Simulation summary

Task: estimate the PET-OMat-S (machine-learned potential) result for MgCd2Zn3O6 in R3.
Answer: cell volume per atom 13.8 Å³ per atom